We ran DFT (r2SCAN) on a (001)-oriented film of CsBH4 (cesium tetrahydroborate) (about 14 Å thick, orientation given in the ordered crystal's axes, with fluorine in place of the outermost hydrogen) and found that its electron affinity (EA) is 1.21 eV.

We ran hybrid DFT (HSE06) on a Li4UO5(110) slab in I4/m, #87 (9.5 Å slab) and found that its electron affinity (EA) is 2.26 eV.

When a 2D sheet of HfZrS3Se in C2/m, #12 (1-layer slab) is calculated with HSE06+D3, the electron affinity (EA) is 5.08 eV.

We ran HISS on a Cd2Hg2ZnSe5(100) slab in I-4m2, #119 (8.5 Å slab) and found that its electron affinity (EA) is 4.27 eV.

We ran r2SCAN+rVV10 on a 2D sheet of YFBr2 and found that its electron affinity (EA) is 3.52 eV.

When the (100) surface of NbVO5 in P4/nmm (13.5 Å film) is calculated with hybrid DFT (HSE06), the electron affinity (EA) is 5.24 eV.

We ran HSE06+D3 on a 2D sheet of HfS2 (hafnium disulphide) in R-3m, #166 (2 monolayers) and found that its electron affinity (EA) is 4.99 eV.

We ran hybrid DFT (HSE06) on a (100)-oriented film of TlHF2 (~9 Å thick, indexed on the ordered crystal's axes) and found that its electron affinity (EA) is 2.82 eV.

We ran r2SCAN+D4 on a (001)-oriented surface of ZnO (zinc(II) oxide) in Pbca, #61 (8.4 Å slab) and found that its electron affinity (EA) is 4.52 eV. In the lab, ZnO (P63mc) shows an electron affinity of 4.35 eV (approximate).

When a Pb3CdSeTe3(010) slab in Cm, #8 (11.0 Å slab) is calculated with DFT-LDA, the electron affinity (EA) is 4.19 eV.

When a Cd2Hg2SSe3(11-20) slab in P3m1, #156 (8.6 Å slab) is calculated with DFT-LDA, the electron affinity (EA) is 4.68 eV.

We ran HISS+SOC on the (100) surface of SrLaAgSe3 in P21/m (15.3 Å film) and found that its electron affinity (EA) is 3.77 eV.

We ran hybrid DFT (HSE06) on a MgZnO2(100) slab in P4/nmm, #129 (9.0 Å slab) and found that its electron affinity (EA) is 3.14 eV.

We ran DFT (PBEsol) on a Na3Tl2Br5(100) slab in C2/m, #12 (12.6 Å slab) and found that its electron affinity (EA) is 2.92 eV.

We ran DFT (PBEsol) on the (100) surface of InMnF3 in Ama2 (8.1 Å film) (remark: not the ground state) and found that its electron affinity (EA) is 3.05 eV.

We ran DFT (r2SCAN) on a (100)-oriented film of Ca4GeS5 (about 9 Å thick, orientation given in the ordered crystal's axes, with zinc in place of the outermost calcium) and found that its electron affinity (EA) is 3.09 eV.